* Fr2MnI2Cl4 (I4/mmm), ε_biax = -0.5% in the (001) plane: HSE net magnetic moment 0.33 μB per atom
* ZnBiO2I (I4mm): AM05 lowest optical phonon at the zone centre (negative if imaginary) 49.66 cm⁻¹
* potassium metaborate (C2/m): evGW0@r2SCAN computed band gap 8.32 eV
* PtNi (R-3m), ε_biax = +1% in the (11-20) plane: MEAM (force field) energy relative to the unstrained cell 2.738 meV/atom, mean in-plane stress, positive in tension 3.301 GPa
* GaAl3P3Sb (Pmm2): PET-OMAD-S (machine-learned potential) elastic Debye temperature 382.9 K
* VGaRu2 (P4/mmm): r²SCAN (remark: without LO-TO splitting) highest zone-center phonon frequency 272 cm⁻¹
* V2Pb (I4/mmm): vdW-DF3-opt1 lowest optical phonon at the zone centre (negative if imaginary) 143.6 cm⁻¹
* Ti2Mo2S5Te3 (P3m1): rVV10 volume 22.0 Å³ per atom
* Pt2CuAl (Cmmm): DFT-LDA formation energy -0.67 eV per atom
* Zr4AlSiN2 (P-6m2): DFT-LDA density of states within about 0.2 eV of the Fermi level 0.401 states/eV per atom
* Sn2Pb2S3Se (Pmmm): DFT-LDA (remark: doubtful: the cell and its end members may not have kept one structure) energy of mixing from Pb4S3Se and Sn4S3Se in the Pmmm structure 10.67 meV/atom
* Ti4CdC2P (P-6m2): r2SCAN+SOC density of states within about 0.2 eV of the Fermi level 0.560 states/eV per atom